Calculated properties

Calculations on the gas-phase RhCl(PF3) + PH3 → RhH(PH2)Cl(PF3) oxidative addition transition state (reaction in the triplet state) with ωB97X-D3(BJ) yield a P-H distance (breaking bond) of 2.08 Å, a P-H Mayer bond order (breaking bond) of 0.21, a Rh-P distance (forming bond) of 2.18 Å, a Rh-P Mayer bond order (forming bond) of 1.17, a Rh-H distance (forming bond) of 1.57 Å and a Rh-H Mayer bond order (forming bond) of 0.71.